DFT results

Si: silicon with 2 O and 1 H added, in charge state −1, structure 3dafbf / PBEsol / E$_{rel}$ (start = 0) -0.42 eV
HfO2: the (−111) surface of monoclinic HfO2 with 3 O and 2 H added, structure 2bc6ce / PBEsol / E$_{rel}$ (start = 0) -0.03 eV